rev-vdW-DF2 run on BeIBr in Cmmm, No. 65 finished: total magnetic moment per atom = 0.00 μB per atom